Simulation summary

Mo2WCrC2N2 (P-3m1) by DFT (r2SCAN) → volume per atom 9.8 Å³ per atom